Simulation summary

Calculations on BiCuO₂ in R3̄m with SevenNet-l3i5 (machine-learned potential) yield an elastic constant C11 of 92.93 GPa, an elastic constant C12 of 192.5 GPa, an elastic constant C13 of 81.50 GPa, an elastic constant C33 of 126.3 GPa and an elastic constant C44 of -93.53 GPa.